Simulation summary

At the DFT (r2SCAN) level, neutral O at an interstitial site in tetragonal ZrRu₂Sn [P4/mmm, tetragonal] (32-atom supercell) shows a maximum atomic displacement in the host lattice of 0.326 angstrom.